Simulation summary

Ta₂V₄FeIr (Pm) by HSE06 hybrid DFT -> volume 14 Å³ per atom
Sn (P43212) by r2SCAN+rVV10 -> onset of strong absorption (10 per μm) 0.909 eV, reflectance at 589 nm 64.52 %, refractive index at 589 nm 4.582, extinction coefficient at 589 nm 4.528, refractive index at 193 nm 0.587, extinction coefficient at 193 nm 2.142 [experiment: Sn (I41/amd): refractive index 1.48 (at 589 nm, reflected light polarization)]
ZrPtIn (F-43m) by SG4 -> density of states within about 0.2 eV of the Fermi level 1.945 states/eV per atom, mean Fermi velocity 1.567 10⁵ m/s
Sc₆Si₂C (Fm3̄m), (111)-oriented surface, 5.0 Å thick film by r2SCAN meta-GGA -> mean distance to the nearest neighbour 2.372 Å, distance between the film's outermost nuclei 2.649 Å, shortest distance between two atoms 2.207 Å